Simulation summary

According to r²SCAN with HSE06 band edges, a sulfur vacancy defect in Ag₂GaAlS₄ [I-4, No. 82] has a N_unpaired (q = +2) of 0.00, a N_unpaired (q = 0) of 0.00, a N_unpaired (q = -1) of 1 and a N_unpaired (q = -2) of 0.00.
According to r²SCAN+rVV10 with HSE06 band edges, an aluminum-on-tellurium antisite in AuAlTe₂ [P4₂/m, No. 84] (remark: further charges may be stable; From another starting structure this defect rearranged the whole cell, so a lower form exists, its energies are upper limits, and its levels may be wrong) has a N_unpaired (q = +3) of 0.00, a N_unpaired (q = +1) of 0.00, a N_unpaired (q = -1) of 0.00, a N_unpaired (q = -2) of 1 and a N_unpaired (q = -3) of 0.00.
At the r²SCAN with HSE06 band edges level, gold in an interstitial position in AlN (aluminum nitride) (remark: further charges may be stable) shows a N_unpaired (q = +3) of 2, a N_unpaired (q = +1) of 0.00 and a N_unpaired (q = -1) of 0.00.
According to r²SCAN with HSE06 band edges, carbon at the oxygen position in 9R perovskite barium metasilicate (Wyckoff 9e, x = 0.5, y = 0, z = 0) (remark: further charges may be stable) has a N_unpaired (q = +4) of 0.00, a N_unpaired (q = +2) of 0.00, a N_unpaired (q = 0) of 2, a N_unpaired (q = -1) of 1 and a N_unpaired (q = -2) of 0.00.